Simulation summary

[r²SCAN+rVV10] parallel bilayer of CdI2-type ZnCl2 on H-MoTe2 midway between AbA BcA and AbA CaB stacking, sites lettered from the bottom, anions in capitals, strained to a common lattice (remark: not checked against measurements): E_rel (reference: AbA BcA stacking) = 14.44 meV per unit cell, vertical distance between the nearest atomic planes of adjacent layers = 3.540 angstrom, potential step (top vacuum minus bottom vacuum) = 121.1 mV
[PBEsol (partly with r²SCAN force constants) + T-matrix and Boltzmann transport] zinc-blende BN, oxygen atom occupying a nitrogen lattice site, charge +1, no free-carrier scattering, 1e20 defects/cm³ (remark: the same calculation in r2SCAN missed its lab check on dopants that give free carriers; the defect's scattering is probably a little low): lattice thermal conductivity suppression (1 − κL/κL,0) at 300 K = 18 %, additional thermal resistivity at 300 K = 0.26 m K/kW
[rev-vdW-DF2] otherwise clean Si(001)-(2×1) surface, band of the Ge-H stretch of GeH bonded to three Si (one mode per cell) at the reacting site before the step Cl* + H* → HCl(g) (at the two atoms of one dimer (Si-Cl and Ge-H)), 2.4 nm² cell (remark: not checked against measurements): absolute IR intensity A per cell (E-field perpendicular to the surface) = 16 km/mol
[DD-PBE0 on HSE06 geometries] alpha-quartz SiO₂ (space group P3₂21), scandium atom occupying a silicon lattice site, charge +1, spin 1, about C1 symmetry, nucleus: Si with 4 O at 1.59 to 1.67 Å, 3.96 Å from the atom with the most spin (remark: a lower, rearranged state exists; the isotropic part lacks core polarization): isotropic hyperfine constant a(²⁹Si) = 19.9 MHz, b(²⁹Si) (A∥ = a + 2b) = -0.58 MHz
[PBEsol] intergranular diffusion of Fe along the Σ5 (210)[001] symmetrical tilt boundary in fcc Cu (remark: the same calculation in r2SCAN missed its lab check; may depend on the cell's width): total activation energy for diffusion along [001] = 0.86 eV, total activation energy for diffusion along [12̄0] = 0.87 eV, change in diffusion activation energy from bulk to boundary (direction of lowest activation energy) = -1.31 eV, minimum Qgb plus segregation energy, relative to lattice diffusion = -1.34 eV
[r2SCAN] amorphous InGaZnO4 (cooled at 270 K/ps), Zn atom (bonded to 5 O; 3.17 Å from the defect) at an O vacancy (charge +2; the missing O was bonded to 1 In, 1 Ga and 2 Zn; nearest metals In at 2.4 Å, Zn at 2.4 Å, Ga at 2.6 Å, Zn at 3.0 Å and Zn at 3.2 Å) (remark: not checked against measurements; a learned potential made the glass; without the cell's charged background, about 0.2 eV higher per unit of positive charge; with the core hole its sign may differ): initial-state Zn 1s binding energy relative to the average for zinc in the defect-free film = -0.37 eV, initial-state Zn 1s core-level binding energy shift relative to the same atom in the defect-free structure = -0.05 eV
[PBEsol] Sn-doped anatase TiO₂ (1 Sn replacing Ti per 8 f.u.), (101) film at 0% biaxial strain, space group P-42m (remark: not checked against measurements): total-energy difference (strained minus stress-free cell) = 0.0 meV per formula unit, mean biaxial stress (negative if compressive) = 0.0 GPa
[ωB97M(2)//PBE0-D3(BJ)] gas-phase reaction TaBr5 + SiH4 → TaHBr4 + SiH3Br (remark: not checked against measurements): ΔH(298 K) of reaction = 37.2 kJ mol⁻¹
[r2SCAN] wurtzite AlN (space group P63mc), Ni on Al's site, net spin 3 μB at charge 0 and 2 μB at charge -1 (remark: such values missed their lab check): PL FWHM (0 K, electron capture, initial charge 0) = 0.53 eV, PL band width W(0 K) for hole capture by the -1 state = 0.51 eV
[r²SCAN ΔSCF on HSE06+D3(BJ) geometries] amorphous HfO₂/monolayer MoS₂ stack, O atom (bonded to 1 O at 1.44 Å and 3 Hf at 2.29 to 2.32 Å; 1.4 Å from the defect's centre; 3.2 Å into the amorphous HfO2 from the interface) at an O dangling bond (backed by one Hf) (charge +1; 2.4 Å into the amorphous HfO2 from the interface) in a stack (remark: atoms' shifts narrowly missed their lab check; one small model of the interface; atoms move off their sites): change in the same atom's O 1s binding energy on introducing the defect = 3.06 eV
[DD-r²SCAN] zircon-type HfSiO₄, hafnium-site vacancy, net spin 2 μB at charge +2 and 1 μB at charge +1, in a metastable form at charge +1 (remark: such values missed their lab check): Eem for electron capture at q = +2 (vertical, if radiative) = 5.42 eV, E_opt (vertical), electron photoionization to the conduction band from charge +1 = 8.50 eV, vertical PL energy, valence band hole captured by the defect at q = +1 = 0.09 eV, vertical photoionisation energy for hole release from charge state +2 = 3.16 eV
[rev-vdW-DF2] the reaction AlH(CH3)2* → Al(CH3)2* + H* on Al/Rh-terminated RhAl(110) (remark: this method puts whole depositions too far uphill; a bond is so stretched that an adsorbate may be little more than its pieces): surface reaction energy ΔE, each adsorbate in its own cell = 0.02 eV